formula, space group, case, functional, remark, result
hexagonal B1 La1 Ni4, P6/mmm, -, r2SCAN, -, first (lowest) plasmon energy 19.88 eV
cubic Cs2 F6 K1 Zn1, Fm-3m, -, HSE06, -, highest Zn on-site moment magnitude within atom-centered spheres 0.30 μB; highest F on-site moment magnitude within atom-centered spheres 0.12 μB
MnIrSi, P-62m, -, r2SCAN + SOC, -, μ_orb of Mn (spins ∥ c) 0.042 μB; μ_orb of Ir (spins ∥ c) 0.037 μB; Mn orbital moment for magnetization along the a axis 0.047 μB; Ir orbital moment for magnetization along the a axis 0.029 μB
Rb2AuGaH6, Cm, -, r2SCAN, -, Vzz(Au) -101 ×10²¹ V/m²; EFG asymmetry parameter η at the Au site 0.02
Ca3Ir2Ge3, Cmcm, 193Ir Mössbauer spectrum, r2SCAN, -, Ir quadrupole splitting 2.33 mm/s; Vzz(Ir) 14.9 ×10²¹ V/m²; EFG asymmetry parameter η at the Ir site 0.32
BiFeO, P2/c, -, r2SCAN+rVV10, -, density of states at the Fermi level 0.27 per eV per atom
PtAuZn6, C2/m, -, r2SCAN, -, Vzz(Pt) -10.6 ×10²¹ V/m²; EFG asymmetry parameter η at the Pt site 0.50; Vzz(Au) -10.4 ×10²¹ V/m²; EFG asymmetry parameter η at the Au site 0.52; abs(CQ) for Au 137 MHz; highest NQR transition frequency for Au 71.8 MHz
trigonal Bi2 Te3, P-3m1, holes, HSE06 + SOC, -, largest ratio of power factor to scattering time at 600 K 28 ×10¹⁰ W/(m K² s); largest ratio of power factor to scattering time at 900 K 54 ×10¹⁰ W/(m K² s)
rhombohedral Bi2 Sb2 Se3 Te3, R3m, holes, HSE06 + SOC, -, thermopower S with 1e+18 carriers/cm³ at 600 K 58 uV/K; thermopower S with 1e+19 carriers/cm³ at 600 K 156 uV/K; thermopower S with 1e+21 carriers/cm³ at 600 K 56 uV/K
trigonal Ni2 P2 Zr1, P-3m1, -, r2SCAN, -, Néel temperature TN 86 K; maximum magnon propagation speed 35 km s⁻¹
Nb4As3, Cmcm, -, r2SCAN, -, bulk modulus 172 GPa
monoclinic C21H12OS2, P2/c, -, r2SCAN+rVV10 shifted to the HSE06 gap, -, absorption coefficient at 589 nm from direct transitions 7.2 per μm
trigonal Ge1 In1 S3, P-31m, "neutral V_In center, under indium-rich conditions", r2SCAN+rVV10, "ends as another defect, in which one Ge atom has moved into the empty site", defect formation enthalpy ΔHf 3.72 eV
monoclinic Sc2O3, -, "Mn_Sc center, 4i site, fractional coordinates 0.47, 0, 0.18, growth regime where this defect forms most readily", r2SCAN with HSE06 band edges, further charges may be stable, formation energy with the Fermi level at midgap 0.49 eV
orthorhombic Cd1 Sb1 Tl1, Pnma, Mössbauer signal from 121Sb nuclei, r2SCAN+rVV10, -, Vzz(Sb) -2.30 ×10²¹ V/m²; EFG asymmetry parameter η at the Sb site 0.13
rhombohedral ordered Ga0.25Al1.75O3, R-3, "Mn_Ga center, in the growth limit that most favours this defect", r2SCAN with HSE06 band edges, -, formation energy with the Fermi level at midgap 0.49 eV